Computed values

Formula	Space group	System	Method	Remark	Result
amorphous Si₃N₄ with surface densities of 4.3 NH₂ and 4.3 NH per nm²	-	reaction N-H* + Ru(EtCp)(dmpd) → N-Ru(EtCp)* + Hdmpd (Ru(EtCp)(dmpd) = (2,4-dimethylpentadienyl)(ethylcyclopentadienyl)ruthenium) at a full inhibitor layer of acetylacetone (enol) (bound by Hacac + NH2* → C5H7O2* + NH3; 3.4 per nm²), supercell area of 1.16 nm²	rev-vdW-DF2//r²SCAN+rVV10	not checked against measurements; from a constrained structure, not a true saddle; its edge-sharing tetrahedra may be unusually reactive; one patch of a glass that a learned potential made; other bonds change too; the slab has a lower form	transition-state energy (relative to the separated reactants) 5.41 eV; activation barrier (from the adsorbed state) 6.06 eV; shift of the transition-state energy by the inhibitor (inhibited less uninhibited surface, each at its best site) 5.00 eV
unsupported (001) nanosheet comprising 6 cationic layers of orthorhombic Pca21-Hf₀.₅Zr₀.₅O₂	-	polar axis c, Hf and Zr in alternate planes, 1×2 cell, with 2 × (OH⁻ added on the positive face and H⁺ added on the negative face), doped with 1 Si for Hf per 53 Å² cell, dopants in the outermost cation layer at the polarization's positive face	r²SCAN+rVV10	not checked against measurements; sensitive to the arrangement of H; the k-mesh can miss a band edge	ionisation energy (polarization's positive face) 6.68 eV; ionisation energy (polarization's negative face) 5.87 eV; electron affinity (polarization's positive face) 2.49 eV; electron affinity (polarization's negative face) 1.68 eV; computed band gap (counting any surface states) 4.2 eV
Ru(cyclo[C(CH2)CHCHCHCH]) adsorbed on Ru(0001)	-	-	r²SCAN+rVV10//rev-vdW-DF2	the same calculation in rev-vdW-DF2 missed its lab check	formation energy (against Ru(s), CH4(g) and H2(g)) 6.40 eV
GaN	-	P–F defect pair (P_N–Fᵢ), ground-state structure at each charge state q	DFT-HSE06	not checked against measurements	lowest principal value of the elastic dipole (positive if it expands the crystal) (charge +1, Fermi level at the valence band top) 22.2 eV; middle principal value of the elastic dipole (positive if it expands the crystal) (charge +1, Fermi level at the valence band top) 28.5 eV; highest principal value of the elastic dipole (positive if it expands the crystal) (charge +1, Fermi level at the valence band top) 31.1 eV
atomic Cl adsorbed on chlorinated α-Al2O3(0001), with 5.1 terminal Cl and 5.1 bridging OH per nm²	-	at an adsorbate coverage of 0.73 per square nanometre	RPBE-D3//r²SCAN+rVV10	not checked against measurements	adsorption energy (negative if bound) -0.70 eV; adsorption energy (against half a free Cl2 molecule) 0.59 eV
Si on Ga's site with added H near the interface of amorphous HfO2 on amorphous InGa3Zn2O8	-	3.0 Å into the amorphous InGa3Zn2O8 from interface 1	DFT-HSE06	one site in one model; not checked against measurements	binding energy (positive if bound) relative to interstitial H 4.9 Å into the amorphous InGa3Zn2O8 (Fermi level at the VBM of amorphous InGa3Zn2O8) -0.06 eV; binding energy (positive if bound) relative to interstitial H 4.9 Å into the amorphous InGa3Zn2O8 (Fermi level at mid-gap of amorphous InGa3Zn2O8) -0.06 eV; binding energy (positive if bound) relative to interstitial H 4.9 Å into the amorphous InGa3Zn2O8 (Fermi level at the CBM of amorphous InGa3Zn2O8) -0.06 eV
unsupported (001) nanosheet comprising 6 cationic layers of orthorhombic Pca21-Hf₀.₅Zr₀.₅O₂	-	polar axis ∥ c, alternating Hf/Zr planes, 2 HF added per face per 26 Å², +/− faces from as-cut P	PBEsol on r²SCAN+rVV10 geometries	not checked against measurements; the film left that phase as it relaxed, and what it became depends on the search	excess energy per surface area (mean of both faces, relative to the crystal and free HF at 0 K) -1.018 J/m²; energy relative to the bulk monoclinic (P21/c) phase and free HF at 0 K -224.3 meV per cation
gas-phase protolysis Cu(iPr-amd) + CH3OH → Cu(CH3O) + HiPr-amd	-	HiPr-amd: N,N'-diisopropylacetamidine, iPr-amd: N,N'-diisopropylacetamidinate	transition-state theory with Eckart tunneling on PBE0-D3(BJ)//ωB97X-D3(BJ)	the same calculation in ωB97M-V missed its lab check on rates; in ωB97M-V at 300 °C it's limited by the products' separation, so only an upper bound; overstated, as the saddle lies below the reactants; the pair may be trapped as a complex	log10 of the rate constant in cm³ molecule⁻¹ s⁻¹ (100 °C, high-pressure limit) -17.2; log10 of the rate constant in cm³ molecule⁻¹ s⁻¹ (200 °C, high-pressure limit) -15.3; log10 of the rate constant in cm³ molecule⁻¹ s⁻¹ (300 °C, high-pressure limit) -14.1; log10 of the rate constant in cm³ molecule⁻¹ s⁻¹ (400 °C, high-pressure limit) -13.2
ScBr₃ + HCOOH → Sc(HCOO)Br₂ + HBr (gas-phase protonolysis)	-	-	transition-state theory with Eckart tunneling on PW6B95-D3(BJ)//ωB97X-D3(BJ)	the same calculation in ωB97M-V missed its lab check on rates; in ωB97M-V at 300 °C it's limited by collisions, so only an upper bound; overstated, as the saddle lies below the reactants	log10 of the rate constant in cm³ molecule⁻¹ s⁻¹ (100 °C, high-pressure limit) -9.5; log10 of the rate constant in cm³ molecule⁻¹ s⁻¹ (200 °C, high-pressure limit) -9.4; log10 of the rate constant in cm³ molecule⁻¹ s⁻¹ (300 °C, high-pressure limit) -9.6; log10 of the rate constant in cm³ molecule⁻¹ s⁻¹ (400 °C, high-pressure limit) -10.0
TiN(111), with a full layer of O in the places of the next N, after adsorbing 19.4 Cl per nm²	-	reaction 1/2 Cl2(g) → Cl(surface), 0.93 nm² cell	r²SCAN+rVV10	not checked against measurements; a rebuilt layer, which a real surface needn't reach	mean reaction energy (from zero up to this coverage) -1.30 eV; mean reaction energy (from 12.9 per nm² up to this coverage) -1.13 eV
reaction HiPr-amd* → iPr-amd* + H* on Co/Si-terminated CoSi2(110)	-	HiPr-amd: N,N'-diisopropylacetamidine, iPr-amd: N,N'-diisopropylacetamidinate	harmonic transition-state theory on optB88-vdW//rev-vdW-DF2	the same calculation in rev-vdW-DF2 missed its lab check on barriers	log10 of the forward rate constant in s⁻¹ (200 °C) 6.3; log10 of the forward rate constant in s⁻¹ (300 °C) 7.6; log10 of the forward rate constant in s⁻¹ (400 °C) 8.5; log10 of the backward rate constant in s⁻¹ (300 °C, per site at unit coverages) 5.0; log10 of the reaction probability per collision from the gas (300 °C) 0.0
ferroelectric LiNbO₃	R3c, rhombohedral	Cr dopant on a Li site	G0W0 from r²SCAN + r²SCAN relaxation energies	less sure for a partly filled d or f shell; an unsure finite-size correction; a charge may not be stable; the host's gap is unsure; not converged with the cell's size; not checked against measurements	transition level above valence band (+5/+4) 1.17 eV
reaction Ta((CH3)3CN)(N(CH3)2)3* → Ta((CH3)3CN)(N(CH3)2)2* + N(CH3)2* on Al-terminated Al3Ta(110)	-	-	optB88-vdW//rev-vdW-DF2	the same calculation in rev-vdW-DF2 missed its lab check	activation barrier from the adsorbed reactant 0.63 eV; energy of the transition state relative to the gas-phase reactant -2.07 eV
free pair of neutral scandium and strontium atoms	-	spin-polarized (unrestricted), lowest state found	scalar-relativistic CCSD(T)	less sure, as one determinant describes the pair poorly; unlike r2SCAN's	net number of unpaired spins (2.8 Å apart) 3
initially unpassivated copper (111) surface with oxygen adsorbed to an areal density of 6.1 atoms/nm²	-	cell area 0.66 nm²	r²SCAN+rVV10	from a provisional projection	mean O-Cu ICOHP (added O bonded to 3 Cu, in an hcp hollow) -2.53 eV; mean O-Cu bond order ICOBI (added O bonded to 3 Cu, in an hcp hollow) 0.31
formation of the [Si(C₆H₄O₂)(OH)₃]⁻ anion by H⁺ release from aqueous [Si(C₆H₅O₂)(OH)₃]	-	ligand, in any protonation state: catecholate	DLPNO-CCSD(T)/CBS//B3LYP-D4 plus ωB97M-V/SMD solvation with no outer waters and a literature proton hydration energy	the same calculation in ωB97M-V/SMD missed its lab check; the method's mean absolute error on like measurements is 4.4 log units	pKa at 25 °C 5.0